## MoS2 monolayer, one impact of a neutral 5 eV Cl atom, incident along the normal, on a line that passes 1.44 Å from S at the top and 1.89 Å from S at the top, slab at 0 K
r2SCAN molecular dynamics results
remark: one trajectory, not a mean
kinetic energy of the atoms that stay (at the run's end, after 212 fs): 1.70 eV
gain in potential energy (at the run's end, after 212 fs): 1.72 eV
energy carried off by the damping that stands for the surrounding solid (at the run's end, after 212 fs): 0.07 eV

## bare monoclinic HfO2(-111), one impact of a neutral 5 eV O atom, incident along the normal, on a line that passes 0.80 Å from O 1.2 Å below the top and 1.59 Å from Hf 1.2 Å below the top, slab at 0 K
r2SCAN molecular dynamics results
remark: the total energy wasn't well conserved; one trajectory, not a mean
kinetic energy of the atoms that stay (at the run's end, after 252 fs): 3.17 eV
gain in potential energy (at the run's end, after 252 fs): 1.09 eV
energy carried off by the damping that stands for the surrounding solid (at the run's end, after 252 fs): 1.10 eV